Simulation summary

Crystal & Space group & Method & Formation enthalpy [eV per atom] \\
\hline
thallium(I) dihydrogen phosphite (TlH$_2$PO$_3$) & P1, no. 1 & r²SCAN+rVV10 & -1.43 \\
Li$_2$MgSn & Fm$\bar{3}$m, no. 225 & DFT (r2SCAN) & -0.36 \\